Simulation summary

Calculations on V2WIn [P4/mmm, No. 123] (at the lattice parameters of Ti2WIn) with HSE06 yield a magnetization M of 0.75 μ_B/atom.
Calculations on HfTiMnPd [P4mm, No. 99] with HSE06 yield a formation enthalpy of -0.15 eV/atom.
Calculations on LiMgAs [F-43m, No. 216] with PET-OMat-S (machine-learned potential) yield an average lattice thermal conductivity at 300 K of 8.687 W/(m·K) and an isotopically pure lattice thermal conductivity κ_pure at 300 K, averaged over x, y and z of 8.850 W/(m·K).
Calculations on CdZn3Se4 [P-4m2, No. 115] with CHGNet 0.3.0 (machine-learned potential) (remark: without LO-TO splitting) yield a maximum zone-center phonon frequency (no LO-TO splitting) of 195 cm^-1.
With HSE06, we obtain for Ir3Ga2Al [P4/mmm, No. 123] (biaxially strained by -0.75% in the (001) plane) (remark: doubtful: the average over energy may be far from the value at the Fermi level itself, and can even change the other way) a density of states within about 0.2 eV of the Fermi energy of 0.229 states/eV per atom.
Calculations on La2OTe2 [Ibam] with PBEsol (remark: without LO-TO splitting) yield a maximum zone-center phonon frequency (no LO-TO splitting) of 391 cm^-1.
With PBEsol, we obtain for Mg6Zn2N [Fm-3m, No. 225] a density of states within about 0.2 eV of the Fermi energy of 0.331 states/eV per atom.
Calculations on GaAlBN3 [Imm2, No. 44] with MACE-MPA-0 (machine-learned potential) yield a mean atomic volume of 9.2 Å³ per atom.
Calculations on Ba2Rh2Si3Ge3 [C2, No. 5] (-1.5% strain applied along the [001] axis) with rSCAN yield a density of states within about 0.2 eV of the Fermi energy of 0.402 states/eV per atom.
Calculations on K3RbGe2As4 [Cm, No. 8] (-1% strain applied along the [100] axis) with PBEsol (remark: without LO-TO splitting) yield a maximum zone-center phonon frequency (no LO-TO splitting) of 270 cm^-1.
Calculations on Zr2RuRh [Fm-3m, No. 225] with LDA yield a density of states within about 0.2 eV of the Fermi energy of 0.746 states/eV per atom, an average band velocity magnitude at EF of 4.187 10⁵ m/s, an isotropic shear modulus μ (Hill approximation) of 43.23 GPa, a Young's modulus (Voigt–Reuss–Hill average) of 121.0 GPa, a single-crystal elastic constant C11 of 237.2 GPa and a single-crystal elastic constant C12 of 180.7 GPa.
Calculations on LaYCuZn [P4mm] with N12 yield a θD from the mean sound velocity of 242.3 K.